First-principles data

## Ca2Zn5Al3 (P-4m2)
r²SCAN results
σ_abs/V for a small spherical nanoparticle in water at λ = 400–700 nm: 15 μm²/μm³
σ_abs/V for a small spherical nanoparticle in water at λ = 700–1350 nm: 5.6 μm²/μm³

## orthorhombic TiPdSi (Pnma)
r²SCAN results
σ_abs/V for a small spherical nanoparticle in water at λ = 400–700 nm: 15 μm²/μm³
σ_abs/V for a small spherical nanoparticle in water at λ = 700–1350 nm: 3.6 μm²/μm³

## orthorhombic ordered Zr0.5Ti0.5Co (Cmcm)
r²SCAN results
σ_abs/V for a small spherical nanoparticle in water at λ = 400–700 nm: 9.6 μm²/μm³
σ_abs/V for a small spherical nanoparticle in water at λ = 700–1350 nm: 6.5 μm²/μm³

## BaAu4Al8Si (P4mm)
r²SCAN results
σ_abs/V for a small spherical nanoparticle in water at λ = 400–700 nm: 15 μm²/μm³
σ_abs/V for a small spherical nanoparticle in water at λ = 700–1350 nm: 7.4 μm²/μm³

## hexagonal YZnGe (P-6m2)
r²SCAN results
σ_abs/V for a small spherical nanoparticle in water at λ = 400–700 nm: 13 μm²/μm³
σ_abs/V for a small spherical nanoparticle in water at λ = 700–1350 nm: 5.0 μm²/μm³

## tetragonal Ni6AlSi (P4/mmm)
r²SCAN results
σ_abs/V for a small spherical nanoparticle in water at λ = 400–700 nm: 16 μm²/μm³
σ_abs/V for a small spherical nanoparticle in water at λ = 700–1350 nm: 2.7 μm²/μm³

## YPtAu2 (I-4m2)
r²SCAN results
σ_abs/V for a small spherical nanoparticle in water at λ = 400–700 nm: 13 μm²/μm³
σ_abs/V for a small spherical nanoparticle in water at λ = 700–1350 nm: 5.2 μm²/μm³

## tetragonal Sc3Zn2 (P4/mmm)
r²SCAN results
σ_abs/V for a small spherical nanoparticle in water at λ = 400–700 nm: 19 μm²/μm³
σ_abs/V for a small spherical nanoparticle in water at λ = 700–1350 nm: 7.4 μm²/μm³

## monoclinic Ca2ZnGa3 (Cm)
r²SCAN results
σ_abs/V for a small spherical nanoparticle in water at λ = 400–700 nm: 11 μm²/μm³
σ_abs/V for a small spherical nanoparticle in water at λ = 700–1350 nm: 4.9 μm²/μm³

## tetragonal V3MnRu2 (P4/mmm)
r²SCAN results
σ_abs/V for a small spherical nanoparticle in water at λ = 400–700 nm: 8.3 μm²/μm³
σ_abs/V for a small spherical nanoparticle in water at λ = 700–1350 nm: 4.4 μm²/μm³

## cubic Zr6CuAu (Pm-3)
r²SCAN results
σ_abs/V for a small spherical nanoparticle in water at λ = 400–700 nm: 15 μm²/μm³
σ_abs/V for a small spherical nanoparticle in water at λ = 700–1350 nm: 3.2 μm²/μm³

## hexagonal Nb2PtAl3 (P6_3/mmc)
r²SCAN results
σ_abs/V for a small spherical nanoparticle in water at λ = 400–700 nm: 13 μm²/μm³
σ_abs/V for a small spherical nanoparticle in water at λ = 700–1350 nm: 4.8 μm²/μm³

## tetragonal TaVRu (P4/nmm)
r²SCAN results
σ_abs/V for a small spherical nanoparticle in water at λ = 400–700 nm: 8.1 μm²/μm³
σ_abs/V for a small spherical nanoparticle in water at λ = 700–1350 nm: 3.6 μm²/μm³

## orthorhombic YNiRh (Imma)
r²SCAN results
σ_abs/V for a small spherical nanoparticle in water at λ = 400–700 nm: 14 μm²/μm³
σ_abs/V for a small spherical nanoparticle in water at λ = 700–1350 nm: 4.3 μm²/μm³

## HfRuIrGa (F-43m)
r²SCAN results
σ_abs/V for a small spherical nanoparticle in water at λ = 400–700 nm: 9.3 μm²/μm³
σ_abs/V for a small spherical nanoparticle in water at λ = 700–1350 nm: 2.5 μm²/μm³

## orthorhombic MgFe2B4 (Immm)
r²SCAN results
σ_abs/V for a small spherical nanoparticle in water at λ = 400–700 nm: 16 μm²/μm³
σ_abs/V for a small spherical nanoparticle in water at λ = 700–1350 nm: 4.2 μm²/μm³

## orthorhombic Ag3Sb (Pmmn)
r²SCAN results
σ_abs/V for a small spherical nanoparticle in water at λ = 400–700 nm: 12 μm²/μm³
σ_abs/V for a small spherical nanoparticle in water at λ = 700–1350 nm: 4.1 μm²/μm³

## tetragonal Ca5Pd2Pt (I4/mcm)
r²SCAN results
σ_abs/V for a small spherical nanoparticle in water at λ = 400–700 nm: 31 μm²/μm³
σ_abs/V for a small spherical nanoparticle in water at λ = 700–1350 nm: 7.0 μm²/μm³

## hexagonal PrCdTl (P6_3/mmc)
r²SCAN results
σ_abs/V for a small spherical nanoparticle in water at λ = 400–700 nm: 13 μm²/μm³
σ_abs/V for a small spherical nanoparticle in water at λ = 700–1350 nm: 5.7 μm²/μm³

## NbMnSi (P4/nmm)
r²SCAN results
σ_abs/V for a small spherical nanoparticle in water at λ = 400–700 nm: 12 μm²/μm³
σ_abs/V for a small spherical nanoparticle in water at λ = 700–1350 nm: 4.8 μm²/μm³

## monoclinic SrAgGa (C2/m)
r²SCAN results
σ_abs/V for a small spherical nanoparticle in water at λ = 400–700 nm: 25 μm²/μm³
σ_abs/V for a small spherical nanoparticle in water at λ = 700–1350 nm: 4.8 μm²/μm³

## tetragonal CeAgAsO (P4/nmm)
r²SCAN results
σ_abs/V for a small spherical nanoparticle in water at λ = 400–700 nm: 23 μm²/μm³
σ_abs/V for a small spherical nanoparticle in water at λ = 700–1350 nm: 5.8 μm²/μm³

## HfAuZn11 (C2/m)
r²SCAN results
σ_abs/V for a small spherical nanoparticle in water at λ = 400–700 nm: 10 μm²/μm³
σ_abs/V for a small spherical nanoparticle in water at λ = 700–1350 nm: 4.4 μm²/μm³

## orthorhombic Pd3Sn2As (Cmc2_1)
r²SCAN results
σ_abs/V for a small spherical nanoparticle in water at λ = 400–700 nm: 15 μm²/μm³
σ_abs/V for a small spherical nanoparticle in water at λ = 700–1350 nm: 4.5 μm²/μm³

## YNb4N6 (Cmcm)
r²SCAN results
σ_abs/V for a small spherical nanoparticle in water at λ = 400–700 nm: 19 μm²/μm³
σ_abs/V for a small spherical nanoparticle in water at λ = 700–1350 nm: 3.3 μm²/μm³

## monoclinic Y5Se2S5 (C2/m)
r²SCAN results
σ_abs/V for a small spherical nanoparticle in water at λ = 400–700 nm: 2.3 μm²/μm³
σ_abs/V for a small spherical nanoparticle in water at λ = 700–1350 nm: 9.8 μm²/μm³

## tetragonal IrCuZn2 (I4/mmm)
r²SCAN results
σ_abs/V for a small spherical nanoparticle in water at λ = 400–700 nm: 20 μm²/μm³
σ_abs/V for a small spherical nanoparticle in water at λ = 700–1350 nm: 4.7 μm²/μm³

## Ni3Ir (Cmmm)
r²SCAN results
σ_abs/V for a small spherical nanoparticle in water at λ = 400–700 nm: 10 μm²/μm³
σ_abs/V for a small spherical nanoparticle in water at λ = 700–1350 nm: 2.9 μm²/μm³

## hexagonal Ti5Sb (P-62m)
r²SCAN results
σ_abs/V for a small spherical nanoparticle in water at λ = 400–700 nm: 13 μm²/μm³
σ_abs/V for a small spherical nanoparticle in water at λ = 700–1350 nm: 4.2 μm²/μm³

## orthorhombic Dy2OsB6 (Pbam)
r²SCAN results
σ_abs/V for a small spherical nanoparticle in water at λ = 400–700 nm: 9.5 μm²/μm³
σ_abs/V for a small spherical nanoparticle in water at λ = 700–1350 nm: 3.2 μm²/μm³

## NdPdAs (P63/mmc)
r²SCAN results
σ_abs/V for a small spherical nanoparticle in water at λ = 400–700 nm: 14 μm²/μm³
σ_abs/V for a small spherical nanoparticle in water at λ = 700–1350 nm: 2.6 μm²/μm³

## monoclinic YSnTe3 (C2/m)
r²SCAN+rVV10 results
σ_abs/V for a small spherical nanoparticle in water at λ = 400–700 nm: 8.8 μm²/μm³
σ_abs/V for a small spherical nanoparticle in water at λ = 700–1350 nm: 1.2 μm²/μm³